Calculated properties

β-Si3N4(0001) with 6.0 Cl and 6.0 NH per nm², recoil ejection of NH from the surface, kick along the outward normal to the group NH as a whole, which has 2 N-Si bonds to the surface and whose N lies 1.88 Å below the highest atom, 1.50 nm² cell at 0 K, one trajectory after a recoil of 11.86 eV | r2SCAN molecular dynamics | rise of the NH (at 150.34 fs): 3.51 Å | rise of the NH (at 190.84 fs): 4.02 Å | rise of the NH (at 222.34 fs): 4.51 Å